Calculated properties

V$_4$Cr [R$\bar{3}$m, rhombohedral] by DFT-PBEsol → electronic DOS in a window of about ±0.4 eV centered on the Fermi energy 1.317 states/eV per atom
LaY$_3$Ag$_2$ [P4/mmm, tetragonal], $\mathrm{Ca_{Y}}$ defect (8-fold site), 1 in every 12 substituted by optPBE-vdW → electronic DOS in a window of about ±0.4 eV centered on the Fermi energy 1.114 states/eV per atom
Zr$_2$PdAl [P4/mmm, tetragonal] by v2-sregTM → electronic DOS in a window of about ±0.4 eV centered on the Fermi energy 0.766 states/eV per atom
LaPd [Pnma, orthorhombic], $\mathrm{Zr_{La}}$ defect, 12.5% Zr doping by DFT-r2SCAN → electronic DOS in a window of about ±0.4 eV centered on the Fermi energy 0.728 states/eV per atom
Nb$_2$MoWO$_{10}$ [P$\bar{4}$m2, tetragonal] by DFT-HSE06 → electronic DOS in a window of about ±0.4 eV centered on the Fermi energy 0.220 states/eV per atom
Co2VSiGe [Cmcm] by DFT-HSE06 (remark: doubtful: the cells may be in different spin or electronic states, so their differences needn't come from the stated change) → electronic DOS in a window of about ±0.4 eV centered on the Fermi energy 0.273 states/eV per atom, DOS spin polarization near E$_F$ 4.74 %, highest spin moment of any atom 2.092 μ_B, formation energy referenced to the I4/mmm phases of Co$_2$VSi$_2$ and Co$_2$VGe$_2$ -83.21 meV per atom
Ba$_3$Sc$_2$ZrO$_9$ [P$\bar{3}$m1, trigonal], $\mathrm{Mg_{Sc}}$ defect, 25% Mg doping by DFT (LDA) → electronic DOS in a window of about ±0.4 eV centered on the Fermi energy 0.904 states/eV per atom
CdSnBi2 [I-42d] by SOGGA → electronic DOS in a window of about ±0.4 eV centered on the Fermi energy 0.204 states/eV per atom